Ca₄PBr₅ (C2/m) by r²SCAN+rVV10 => mh* along b 0.40 m_0, valence-band hole effective mass at an angle of 3° to c 5.8 m_0, hole mass 3° off the bc-plane normal 31 m_0